DFT results

MACE-MPA-0+D3(BJ) (machine-learned potential) predicts that ordered Hf₀.₂₅Zr₀.₇₅O₂ [P1, #1] (-1.5% uniaxial deformation along [001]) has a mean atomic volume of 11.8 Å³ per atom. PBEsol predicts that Al₄Ni₂CoCu [Pmmm, #47] has an electronic DOS in a window of about ±0.2 eV centered on the Fermi energy of 0.459 states/eV per atom. PET-OMat-S (machine-learned potential) predicts that Al₆Pt₃Rh [P3m1, #156] has a K0 of 149 GPa. PBEsol predicts that TaHfSi₄ [P2/c, #13] has a density of 8.714 g/cm³, a mean nearest-neighbour distance of 2.561 Å, a lattice parameter along the a axis of 4.865 Å, a lattice parameter b of 8.716 Å, a c-axis lattice parameter of 4.873 Å and a β (conventional cell) of 119.5 °.